PBEsol run on Fr3SeTe [P3, no. 143], Cl substituting for Se, sublattice concentration 1/6 finished: calculated width of the largest electronic gap close to EF = 1.270 eV, calculated energy separation between the highest filled and lowest empty states = 0.000 eV
DD-RSH-CAM run on ordered In0.5Ga0.5AlO3 [R3m, no. 160], Mg substituting for Ga, sublattice concentration 1/4 (remark: doubtful) finished: calculated width of the largest electronic gap close to EF = 3.189 eV
N12 run on ordered MgGa0.5Al1.5O4 [R3m, no. 160], neutral O-site vacancy (next to 3 Al and 1 Mg), simulation box of 56 atoms finished: calculated width of the largest electronic gap close to EF = 2.125 eV, calculated energy separation between the highest filled and lowest empty states = 1.677 eV
OFR2 run on ordered ZnGe0.5Si0.5P2 [I-4, no. 82], B substituting for Si, sublattice concentration 1/4 finished: calculated width of the largest electronic gap close to EF = 1.212 eV, calculated energy separation between the highest filled and lowest empty states = 0.000 eV
HSE06 run on CuGeS7Y3 [P63, no. 173], As substituting for S (site 3 of 3), sublattice concentration 1/14 finished: calculated width of the largest electronic gap close to EF = 1.349 eV, calculated energy separation between the highest filled and lowest empty states = 0.721 eV, M_tot per cell = 1 μB, largest atomic spin magnetic moment = 0.286 μB; vs measured: undoped CuGeS7Y3 (hexagonal, P63): band gap 2.12 eV (approximate)
evGW@r2SCAN run on AlBa3N3 [P63/m, no. 176] finished: calculated width of the largest electronic gap close to EF = 0.542 eV, calculated energy separation between the highest filled and lowest empty states = 0.542 eV
PBEsol run on ScIn4AlN6 [C2], neutral N vacancy (next to 3 In and 1 Sc), 36-atom cell (remark: doubtful: the moment doesn't fit the electron count, so bands are partly filled on this k-mesh) finished: calculated width of the largest electronic gap close to EF = 1.326 eV, calculated energy separation between the highest filled and lowest empty states = 0.000 eV
HSE06 run on ordered Sc0.375In0.125Al0.5N [Cm, no. 8], Ge substituting for Al (site 4 of 4), sublattice concentration 1/8 finished: calculated width of the largest electronic gap close to EF = 2.220 eV, calculated energy separation between the highest filled and lowest empty states = 0.000 eV